Calculated properties

Q: What does optB86b-vdW give for orthorhombic Ti2Cr (#63) (-1.5% biaxial strain in the (001) plane, other dimensions held)?
A: The D(E) averaged from about 0.2 eV below to about 0.2 eV above E_F is 1.338 states/eV per atom.

Q: What does optPBE-vdW give for monoclinic ordered Zr1.5Ti1.5C2 (#5) (on the lattice of Zr3Mo3C4)?
A: The D(E) averaged from about 0.2 eV below to about 0.2 eV above E_F is 0.654 states/eV per atom.

Task: estimate the DFT (PBEsol) result for tetragonal VHfCN (#109).
Answer: D(E) averaged from about 0.2 eV below to about 0.2 eV above E_F 0.549 states/eV per atom, G_VRH 171.1 GPa, Hill-averaged Young's modulus 424.4 GPa, elastic modulus C11 602.0 GPa, elastic modulus C12 122.5 GPa and elastic modulus C13 125.8 GPa

Task: estimate the PBEsol+SOC result for tetragonal Ti4Al (#87) (on the lattice of Zr4Al).
Answer: D(E) averaged from about 0.2 eV below to about 0.2 eV above E_F 1.560 states/eV per atom, largest local spin magnetic moment μ_spin 0.136 μ_B and magnitude of the largest atomic orbital magnetic moment 0.002 μ_B

Task: estimate the optB88-vdW result for monoclinic NbW4Mo (#12).
Answer: D(E) averaged from about 0.2 eV below to about 0.2 eV above E_F 0.416 states/eV per atom

Task: estimate the DFT (r2SCAN) result for orthorhombic Ag2CuIn (#25) (remark: doubtful: it relaxed to a cell whose proportions differ from the given one's by over 8%).
Answer: D(E) averaged from about 0.2 eV below to about 0.2 eV above E_F 0.266 states/eV per atom, ⟨v_F⟩ 11.74 10⁵ m/s, orientationally averaged unscreened plasma frequency 8.482 eV and bulk resistivity × MFP, directional mean 9.310 10⁻¹⁶ Ω m²

Task: estimate the vdW-DF2 result for rhombohedral InGa4N3As2 (#160).
Answer: D(E) averaged from about 0.2 eV below to about 0.2 eV above E_F 0.144 states/eV per atom

Task: estimate the LDA+SOC result for Heusler YCu2In (#225).
Answer: D(E) averaged from about 0.2 eV below to about 0.2 eV above E_F 0.330 states/eV per atom and ⟨v_F⟩ 6.769 10⁵ m/s

Q: What does HSE03 give for tetragonal Ni4Zn3Al (#139) (at 5 GPa)?
A: The D(E) averaged from about 0.2 eV below to about 0.2 eV above E_F is 0.293 states/eV per atom.

Q: What does DFT (PBEsol) give for orthorhombic Cd2Ag3 (#71) (-3% uniaxial strain along [001])?
A: The D(E) averaged from about 0.2 eV below to about 0.2 eV above E_F is 0.277 states/eV per atom, the strain energy is 4.331 meV atom⁻¹ and the applied uniaxial stress (σ > 0 for tension) is -2.700 GPa.

Task: estimate the DFT-LDA result for tetragonal Sc2ZrCu3 (#123).
Answer: D(E) averaged from about 0.2 eV below to about 0.2 eV above E_F 0.923 states/eV per atom

Q: What does WC give for tetragonal Nb5VIn2 (#139)?
A: The D(E) averaged from about 0.2 eV below to about 0.2 eV above E_F is 0.611 states/eV per atom.

Task: estimate the optB88-vdW result for ZrHf2Mo (P4/mmm).
Answer: D(E) averaged from about 0.2 eV below to about 0.2 eV above E_F 1.549 states/eV per atom and ⟨v_F⟩ 3.331 10⁵ m/s

Task: estimate the DFT (PBEsol) result for YIn2Ga2 (I4/mmm).
Answer: D(E) averaged from about 0.2 eV below to about 0.2 eV above E_F 0.380 states/eV per atom, orientationally averaged unscreened plasma frequency 5.974 eV, bare in-plane plasma frequency ω_p,ab 6.677 eV, ħω_p,c 4.229 eV, bulk resistivity × MFP, directional mean 13.81 10⁻¹⁶ Ω m² and ab-plane ρ × λ 11.35 10⁻¹⁶ Ω m²

Q: What does optB88-vdW give for tetragonal MoPt3 (#123)?
A: The D(E) averaged from about 0.2 eV below to about 0.2 eV above E_F is 0.840 states/eV per atom and the ⟨v_F⟩ is 4.953 10⁵ m/s.

Task: estimate the hybrid DFT (HSE06) result for L12 NbRu3 (Pm-3m).
Answer: D(E) averaged from about 0.2 eV below to about 0.2 eV above E_F 0.871 states/eV per atom and ⟨v_F⟩ 6.099 10⁵ m/s

Q: What does HSEsol+SOC give for monoclinic La2AgAuIn2Ga4 (#5) (-1.6% biaxial strain in the (001) plane)?
A: The D(E) averaged from about 0.2 eV below to about 0.2 eV above E_F is 0.254 states/eV per atom.

Q: What does hybrid DFT (HSE06) give for monoclinic Os2O5 (#12)?
A: The D(E) averaged from about 0.2 eV below to about 0.2 eV above E_F is 0.152 states/eV per atom.

Task: estimate the BLYP result for MgPbCdCuTe4 (P2/m).
Answer: D(E) averaged from about 0.2 eV below to about 0.2 eV above E_F 0.472 states/eV per atom

Q: What does DFT (PBEsol) give for monoclinic TaPt5 (#12) (-3% biaxial strain in the (001) plane)?
A: The D(E) averaged from about 0.2 eV below to about 0.2 eV above E_F is 0.608 states/eV per atom, the strain energy is 33.69 meV atom⁻¹ and the half-trace of the in-plane stress tensor (compression negative) is -11.99 GPa.

Task: estimate the hybrid DFT (HSE06) result for tetragonal Mg6AuAg (#139).
Answer: D(E) averaged from about 0.2 eV below to about 0.2 eV above E_F 0.276 states/eV per atom

Task: estimate the GAM result for rhombohedral Sc4PdNi2Cu (#166) (+0.5% biaxial strain in the (10-10) plane).
Answer: D(E) averaged from about 0.2 eV below to about 0.2 eV above E_F 0.757 states/eV per atom, strain energy 0.332 meV atom⁻¹ and half-trace of the in-plane stress tensor (compression negative) 0.823 GPa

Task: estimate the MS0 result for rhombohedral Au2Mg3 (#166).
Answer: D(E) averaged from about 0.2 eV below to about 0.2 eV above E_F 0.379 states/eV per atom

Q: What does r2SCAN-L give for orthorhombic Ti3NbC2N2 (#25)?
A: The D(E) averaged from about 0.2 eV below to about 0.2 eV above E_F is 0.426 states/eV per atom, the DOS spin polarization near E_F is 10.54 % and the largest local spin magnetic moment μ_spin is 0.574 μ_B.